Simulation summary

- Sn₃PtS₆Se₂ [P3m1], +1.2% axial strain in the [112̄0] direction: PET-OMat-S+D3(BJ) (machine-learned potential) volume 22.2 Å³ per atom
- rutile SnO₂ [P4₂/mnm], +2.4% axial strain in the [001] direction: QSGW computed smallest valence-to-conduction band gap at the same k-point 3.696 eV [experiment: SnO2 (P42/mnm): band gap = 3.5 eV (n-type electrode)]
- Al4N3P [Pm], +1.5% biaxial strain in the (001) plane: PBEsol strain energy per atom 4.912 meV/atom, average in-plane stress (tensile positive) 4.145 GPa
- YTi₂Rh₃ [P4/mmm]: PBEsol (remark: without LO-TO splitting) ω_max(Γ) 279 cm^-1
- MgLa₂O₄ [Imma]: HSE06 me* 0.49 m_e
- PbB₂SO₂F₂ [Cm]: BEEF-vdW frequency of the highest optical mode at Γ in the computed cell 998.3 cm^-1
- Nb₃Ga₂ [P4/mbm]: HSE06 formation energy -0.48 eV/atom
- KRbLi₂Te₂ [P4mm]: r2SCAN frequency of the highest optical mode at Γ in the computed cell 324.5 cm^-1
- BeHg3S2Te2 [R3m]: optB86b-vdW computed energy band gap 0.00 eV
- CuGeSbTe [R3m], on the lattice of CuGeAsTe: HSE12s computed energy band gap 0.00 eV
- Rb₄I₃BrF₄ [Amm2]: HSE06 computed energy band gap 2.76 eV
- Si₅CGe₄ [I4̄m2], 12 GPa: GFN1-xTB (tight binding) lowest zone-center optical phonon frequency (negative if imaginary) 40.59 cm^-1
- CsAuMnTe₂ [Cmme]: LDA (remark: not the ground state) net magnetization 1.00 μB per atom
- AgGa₂Zn₅ [I4/mmm]: PBEsol lowest zone-center optical phonon frequency (negative if imaginary) 63.87 cm^-1
- AgYS₂ [I4₁/amd]: PET-OMat-S (machine-learned potential) volume 22.4 Å³ per atom
- Mg₄As₂O [I4/mmm]: PBEsol (remark: doubtful) reciprocal of the direction-averaged inverse hole effective mass 0.353 m_e
- Cu2SnS3 [Imm2], -2% biaxial strain in the (001) plane: PBEsol (remark: without LO-TO splitting) ω_max(Γ) 349 cm^-1
- Sr2PdAuN [P4/mmm], on the lattice of Sr2PdCuN: PBEsol average DOS within approximately ±0.2 eV of the Fermi level 0.319 states/eV per atom, direction-averaged Drude plasma frequency 3.156 eV, intraband plasma energy for polarisation parallel to the basal plane 2.553 eV, bare c-axis plasma frequency ωp,c 4.104 eV, ρ0λ averaged over transport directions 26.87 10⁻¹⁶ Ω m², basal-plane ρλ 41.68 10⁻¹⁶ Ω m²
- CuNiSb [P4/nmm]: PET-OMat-S (machine-learned potential) (remark: without LO-TO splitting) ω_max(Γ) 222 cm^-1
- Bi₂TeSe₂ [C2/m]: rVV10 formation energy -0.34 eV/atom [experiment: Bi2TeSe2 (R-3m): formation enthalpy = -128 kJ/mol]
- Ba₂RuSnO₆ [P4/mmm]: HSE06 (remark: doubtful) θD from the mean sound velocity 490.4 K
- Mg₂Si₂P₃As [C2]: r2SCAN formation energy -0.50 eV/atom
- TaAlCo₄ [F4̄3m]: PET-OMat-S (machine-learned potential) volume 12.2 Å³ per atom
- SrAlAgSn₂ [I4̄m2]: PBEsol formation energy -0.32 eV/atom